DFT results

DFT (PBEsol) predicts that Cd3SnTe4 (space group I-42m, no. 121) has a mean electron effective mass of 0.24 m_e.
DFT (r2SCAN) predicts that AuIn2 (space group P4/mmm, no. 123) (using the PdIn2 cell parameters) (remark: doubtful) has a mean Fermi velocity of 11.24 10⁵ m/s.